When LiAlSe2 (space group No. 115) is calculated with rVV10, the elastic stiffness c13 is 14.64 GPa, the elastic stiffness c33 is 22.05 GPa, the elastic stiffness c44 is 11.46 GPa and the Poisson's ratio (Voigt–Reuss–Hill average) is 0.233.
When BaAg2Ga3 (space group No. 191) is calculated with r2SCAN, the mean atomic volume is 21.4 Å³ per atom.
When NbZrS3Te (space group No. 156) is calculated with HSE06+D3(BJ), the enthalpy of formation is -1.33 eV atom⁻¹.
We ran r2SCAN on La2Ti2GeO9 (space group C2/m) and found that its enthalpy of formation is -3.25 eV atom⁻¹.
We ran vdW-DF2 on CaNi2AgZn2 (space group P-3m1) and found that its mean atomic volume is 18.4 Å³ per atom.
We ran HSE06 on RuAl2 (space group Fm-3m) and found that its density of states N(E) averaged over approximately E_F ± 0.2 eV is 0.351 states/eV per atom and its Fermi-surface average of v_F is 9.255 10⁵ m/s.
When Au2InAlS2Se2 (space group No. 5) (-3% biaxial (010) strain at constant perpendicular cell length) is calculated with PBEsol (remark: without LO-TO splitting), the top zone-centre optical mode is 471 cm^-1.
When ScRhCuSi2 (space group No. 119) is calculated with PBEsol, the computed electronic band gap is 0.00 eV.